Crystal & Case & Functional & Remark & Result \\
\hline
vitreous HfAl$_{2}$O$_{5}$ & reaction Al-O + HF → Al-F + H-O of one molecule with one Al-O bond, for one 1.74 Å Al–O linkage taken as typical, its target Al having 4 bonds to O and its leaving O bridging 3 Al at 111° and 133° to the linkage, computed before adding the molecule & r2SCAN+rVV10 & a learned potential made the glass & Bader charge on the attacked Al atom 2.49 e; atoms-in-molecules (AIM) net charge of the leaving oxygen -1.66 e \\
vitreous Zr$_{2}$Al$_{2}$O$_{7}$ & reaction Al-O + H2O → Al-OH + H-O of one molecule with one Al-O bond, at one 1.81 Å bond picked for a low transition state, with the attacked Al bonded to 5 O, and the leaving O to 1 Al and 2 Zr at angles of 101° and 125° to the bond, before the molecule comes & r2SCAN+rVV10 & a learned potential made the glass & Bader charge on the attacked Al atom 2.51 e; atoms-in-molecules (AIM) net charge of the leaving oxygen -1.40 e \\
vitreous Al$_{2}$O$_{3}$ & reaction Al-O + CH3OH → Al-OCH3 + H-O of one molecule with one Al-O bond, after reaction at one 2.08 Å bond chosen for a low-lying TS, a site with 5 O neighbors on the attacked Al and 3 Al on the leaving O, at 88° and 125° to the bond & r2SCAN+rVV10 & a learned potential made the glass; other bonds change too; the attacked bond doesn't fully break & Bader charge on the attacked Al atom 2.52 e; atoms-in-molecules (AIM) net charge of the leaving oxygen -1.54 e; q$_{Bader}$(O of the molecule) -1.42 e; q$_{Bader}$(transferred H) 0.67 e \\
vitreous Al$_{3}$O$_{3}$N & reaction Al-O + H2O → Al-OH + H-O of one molecule with one Al-O bond, at one 1.85 Å bond picked for a low transition state, with the attacked Al bonded to 4 O and 1 N, and the leaving O to 3 Al at angles of 132° and 139° to the bond, at the transition state & r2SCAN+rVV10 & a learned potential made the glass; other bonds change too; a higher saddle may lie on the way & Bader charge on the attacked Al atom 2.49 e; atoms-in-molecules (AIM) net charge of the leaving oxygen -1.56 e; q$_{Bader}$(O of the molecule) -1.40 e; q$_{Bader}$(transferred H) 0.63 e \\